DFT (r2SCAN) run on low-density a-InGaZnO4 model with ρ = 5.53 g·cm⁻³, O atom (bonded to 2 In and 1 Zn at 1.97 to 2.09 Å), defect-free, quenched sample 1 (remark: such values missed their lab check; a learned potential made the glass) finished: C_Q (e²qQ/h) of ¹⁷O = 4.22 MHz, quadrupole asymmetry parameter η = 0.88
LAK on r²SCAN geometries run on a-Ga2O3, O atom (bonded to 3 Ga at 1.82 to 1.89 Å), defect-free, quenched sample 4 (remark: such values missed their lab check; a learned potential made the glass) finished: C_Q (e²qQ/h) of ¹⁷O = 4.65 MHz
LAK on r²SCAN geometries run on a-GaZnO (Ga:Zn = 1:5), O atom (bonded to 4 Zn; 3.02 Å from the defect) at interstitial H (charge -1; as H on metal; nearest metals Zn at 1.6 Å, Zn at 1.7 Å, Zn at 2.2 Å, Zn at 2.8 Å and Zn at 3.2 Å) (remark: such values missed their lab check; a learned potential made the glass; usually not the lowest form at this charge; includes a lasting rearrangement of the glass) finished: C_Q (e²qQ/h) of ¹⁷O = 3.68 MHz
DFT (r2SCAN) run on amorphous In-Ga-Zn-O (In:Ga:Zn = 3:1:2), O atom (bonded to 1 In and 2 Ga; 2.74 Å from the defect) at an O vacancy (charge 0; the missing O was bonded to 2 In, 1 Ga and 1 Zn; nearest metals In at 1.5 Å, In at 1.7 Å, Ga at 2.3 Å, Zn at 2.9 Å and Ga at 3.4 Å) (remark: such values missed their lab check; a learned potential made the glass; includes a lasting rearrangement of the glass) finished: C_Q (e²qQ/h) of ¹⁷O = 5.55 MHz, quadrupole asymmetry parameter η = 0.61